We ran r2SCAN ΔSCF on r2SCAN+rVV10 geometries on an F atom (bonded to Mo, and to Hf of the surface; accepting an H bond from O; F-Mo 2.01 Å, F-surface Hf 2.40 Å) of intact adsorbed MoF6 on hydroxylated (-111) surface of monoclinic HfO<sub>2</sub> (2.3 terminal OH/nm², 2.3 bridging OH/nm², 2.3 H<sub>2</sub>O/nm²) (adsorption density 0.76 nm⁻²) (remark: its lab check passed, but had no case like this; a bond of the surface opens) and found that its F 1s core-level binding energy (CLBE, from the surface's pre-adsorption vacuum level, aligned to one measured peak) is 690.06 eV.